First-principles data

With r²SCAN+rVV10, we obtain for the band of the O-H stretch of weakly hydrogen-bonded OH bonded to Si (the lower in wavenumber of 2 such; 3 modes per cell) at the reacting site before the step O-H* + Si(nPr)(OMe)3 → O-Si(nPr)(OMe)2* + MeOH on hydroxylated (101) face of α-cristobalite SiO2 with 4.9 OH nm⁻² present as single silanols (in-plane cell area of 1.6 nm²) (remark: such values missed their lab check in r2SCAN+rVV10; rough for a hydrogen-bonded group) an anharmonic wavenumber (Morse estimate) of 3499 cm-1.